[DFT (r2SCAN)] LaAl₂Si₂ (P3̄m1): absorption length at 30.4 nm (TDDFT) = 109.2 nm, absorption length at 58.4 nm (TDDFT) = 29.2 nm, TDDFT reflectance at 30.4 nm = 0.38 %, TDDFT reflectance at 58.4 nm = 1.7 %
[DFT (r2SCAN)] MoRe2B6 (P63/mmc): absorption length at 30.4 nm (TDDFT) = 21.4 nm, absorption length at 58.4 nm (TDDFT) = 5.6 nm, TDDFT reflectance at 30.4 nm = 0.83 %, TDDFT reflectance at 58.4 nm = 47.7 %